DFT results

LDA gives a neutral As vacancy in In2AlP2As in Imm2 (30-atom cell) (remark: doubtful) a total spin magnetic moment of the cell of 0.120 Bohr magnetons and a largest local spin magnetic moment μ_spin of 0.011 Bohr magnetons. mBJ predicts that the neutral Hf vacancy in ordered Hf0.5Ti0.5O2 in P2_12_12 (cell size N_atoms = 24) has a total spin magnetic moment of the cell of 4 Bohr magnetons and a largest local spin magnetic moment μ_spin of 0.768 Bohr magnetons. PBEsol+U gives Ga replacing Si in wurtzite-derived ZnSiN2 (doped with 25% gallium) (remark: doubtful: the moment doesn't fit the electron count, so bands are partly filled on this k-mesh) a total spin magnetic moment of the cell of 0.807 Bohr magnetons and a largest local spin magnetic moment μ_spin of 0.118 Bohr magnetons. GGA-PBE gives a neutral Ti vacancy in TiSiC2 in P63mc (32-atom cell) a total spin magnetic moment of the cell of 0.001 Bohr magnetons. LDA gives Bi substituting for Sn in ZnSnO3 in C2/m (1 in 6) a total spin magnetic moment of the cell of 0.925 Bohr magnetons and a largest local spin magnetic moment μ_spin of 0.221 Bohr magnetons. SCAN gives the neutral Cd vacancy (site 4 of 4) in ordered Cd0.5Zn0.5S in P3m1 (cell size N_atoms = 48) (remark: doubtful: the moment doesn't fit the electron count, so bands are partly filled on this k-mesh) a total spin magnetic moment of the cell of 1.471 Bohr magnetons and a largest local spin magnetic moment μ_spin of 0.252 Bohr magnetons. r2SCAN+rVV10 predicts that Hf replacing La in LuLaF6 in P2/m (1 out of 4) has a total spin magnetic moment of the cell of 1 Bohr magnetons and a largest local spin magnetic moment μ_spin of 0.353 Bohr magnetons. GGA-PBEsol predicts that the neutral Ge vacancy (site 2 of 2) in ordered Ge0.75Si0.25O2 in P2/m (cell size N_atoms = 48) (remark: doubtful: the moment doesn't fit the electron count, so bands are partly filled on this k-mesh) has a total spin magnetic moment of the cell of 3.141 Bohr magnetons and a largest local spin magnetic moment μ_spin of 0.370 Bohr magnetons. GGA-PBE predicts that the neutral Si vacancy in ε-CoSi (cell size N_atoms = 32) (remark: doubtful: the moment doesn't fit the electron count, so bands are partly filled on this k-mesh) has a total spin magnetic moment of the cell of 3.554 Bohr magnetons and a largest local spin magnetic moment μ_spin of 0.356 Bohr magnetons. GGA-PBE predicts that Ta substituting for Hf in HfSSe in P3m1 (1 in 9) (remark: doubtful) has a total spin magnetic moment of the cell of 0.213 Bohr magnetons and a largest local spin magnetic moment μ_spin of 0.096 Bohr magnetons. GGA-PBEsol gives Bi substituting for Sn in Pb2SnO4 in P42/mbc (1 in 4) (remark: doubtful) a total spin magnetic moment of the cell of 0.333 Bohr magnetons and a largest local spin magnetic moment μ_spin of 0.044 Bohr magnetons. GGA-PBE predicts that In replacing Sn in Sn2Na6S7 in C2/c (1 out of 4) (remark: doubtful) has a total spin magnetic moment of the cell of 0.998 Bohr magnetons.